{"formula": "AlGa3N2PAs", "sg": "Cm", "xc": "DFT-HSE06", "energy of mixing from Ga4N2PAs and Al4N2PAs in the I-42m structure [meV/atom]": -3.947}
{"formula": "Ta2CaSr3O9", "sg": "No. 164", "xc": "OFR2", "formation energy [eV/atom]": -3.1}